Calculated properties

According to HISS, a (010) slab of Nb₃MoRu₂ (approximately 13 Å thick, {110} in cubic notation, with iridium replacing the outermost ruthenium) (remark: doubtful) has a work function Φ of 4.7 eV.

According to HSE06, the MgRh₂(10-10) surface [P6₃/mmc] (thickness t = 4.4 Å) (remark: doubtful: it includes the strain energy of another functional's geometry) has a surface energy γ of 1.7 J m-2.